According to DFT-r2SCAN, In_i diffusion in zircon-type ZrSiO4 (path: the lowest for long-range travel along one line, charge +1) (remark: not checked against measurements) has a lowest principal value of the elastic dipole difference, saddle point minus orientation-averaged ground state (positive = expansive) of -0.8 eV, an intermediate principal value of the saddle-point elastic dipole tensor relative to the orientation-averaged ground state (positive = expansive) of -0.6 eV and a max. principal value of the migration dipole tensor, transition state minus orientational average of the ground state (> 0 for expansion) of 2.3 eV.
According to DFT-r2SCAN, vacancy-assisted diffusion of substitutional sulfur on oxygen sites in α-Al2O3 (path: the lowest for long-range travel within one plane, charge 0) (remark: a rival form or path lies close; a doubtful electronic state; not checked against measurements) has a lowest principal value of the elastic dipole difference, saddle point minus orientation-averaged ground state (positive = expansive) of 1.0 eV, an intermediate principal value of the saddle-point elastic dipole tensor relative to the orientation-averaged ground state (positive = expansive) of 10.4 eV and a max. principal value of the migration dipole tensor, transition state minus orientational average of the ground state (> 0 for expansion) of 11.5 eV.
At the DFT-PBEsol level, Fe_i diffusion in HfSiO4 (I4_1/amd, #141) (path: the lowest for long-range travel along one line, charge +3) (remark: the supercell may bias an open shell's anisotropy; not checked against measurements) shows a lowest principal value of the elastic dipole difference, saddle point minus orientation-averaged ground state (positive = expansive) of -2.2 eV, an intermediate principal value of the saddle-point elastic dipole tensor relative to the orientation-averaged ground state (positive = expansive) of 1.3 eV and a max. principal value of the migration dipole tensor, transition state minus orientational average of the ground state (> 0 for expansion) of 3.4 eV.
At the DFT-r2SCAN level, interstitial vanadium diffusion in baddeleyite (ZrO2) (path: the lowest for long-range travel along one line, charge +2) (remark: a rival form or path lies close; the supercell may bias an open shell's anisotropy; not checked against measurements) shows a lowest principal value of the elastic dipole difference, saddle point minus orientation-averaged ground state (positive = expansive) of 2.4 eV, an intermediate principal value of the saddle-point elastic dipole tensor relative to the orientation-averaged ground state (positive = expansive) of 6.7 eV and a max. principal value of the migration dipole tensor, transition state minus orientational average of the ground state (> 0 for expansion) of 26.0 eV.
At the DFT-PBEsol level, F migration by the interstitial mechanism in rock-salt TaC (Fm-3m) (path: the lowest for long-range travel) (remark: not checked against measurements) shows a lowest principal value of the elastic dipole difference, saddle point minus orientation-averaged ground state (positive = expansive) of 1.5 eV, an intermediate principal value of the saddle-point elastic dipole tensor relative to the orientation-averaged ground state (positive = expansive) of 3.0 eV and a max. principal value of the migration dipole tensor, transition state minus orientational average of the ground state (> 0 for expansion) of 3.0 eV.
At the DFT-r2SCAN level, Pd migration by the interstitial mechanism in cubic Sc2O3 (Ia-3) (path: the lowest for long-range travel, charge 0) (remark: a rival form or path lies close; not checked against measurements) shows a lowest principal value of the elastic dipole difference, saddle point minus orientation-averaged ground state (positive = expansive) of -3.3 eV, an intermediate principal value of the saddle-point elastic dipole tensor relative to the orientation-averaged ground state (positive = expansive) of 3.7 eV and a max. principal value of the migration dipole tensor, transition state minus orientational average of the ground state (> 0 for expansion) of 13.4 eV.